formula	symmetry	case	method	remark	result
monoclinic Mo3Al8	No. 12	chlorine-for-aluminum substitution, Al(4i) site with dNN = 2.55 Å (to Mo), cell angle β = 101°	RPBE	not checked against measurements	relative formation energy of Cl (most stable site = 0) under extreme Al-rich conditions, at which a native defect forms at no energy cost 2.76 eV; relative formation energy of Cl (most stable site = 0) under extreme Mo-rich conditions, at which a native defect forms at no energy cost 0.39 eV; ΔE_f relative to the most stable Cl site (midpoint chemical potentials) 1.13 eV
Al₃Lu	Pm-3m	Clᵢ defect	DFT-PBEsol	not checked against measurements; a host atom left its site as it relaxed; may not be converged with the cell's size	relative formation energy of Cl (most stable site = 0) under extreme Al-rich conditions, at which a native defect forms at no energy cost 1.74 eV; relative formation energy of Cl (most stable site = 0) under extreme Lu-rich conditions, at which a native defect forms at no energy cost 1.93 eV; ΔE_f relative to the most stable Cl site (midpoint chemical potentials) 1.47 eV
PdSi	Pnma	off-center Cl on Pd's site	RPBE	not checked against measurements	relative formation energy of Cl (most stable site = 0) under extreme Pd-rich conditions, at which a native defect forms at no energy cost 2.39 eV; relative formation energy of Cl (most stable site = 0) under extreme Si-rich conditions, at which a native defect forms at no energy cost 0.00 eV; ΔE_f relative to the most stable Cl site (midpoint chemical potentials) 1.05 eV
Ti5Si3	P63/mcm	off-center Cl on Ti's site, the 4d Ti site	RPBE	not checked against measurements	relative formation energy of Cl (most stable site = 0) under extreme Ti-rich conditions, at which a native defect forms at no energy cost 5.40 eV; relative formation energy of Cl (most stable site = 0) under extreme Si-rich conditions, at which a native defect forms at no energy cost 3.98 eV; ΔE_f relative to the most stable Cl site (midpoint chemical potentials) 4.69 eV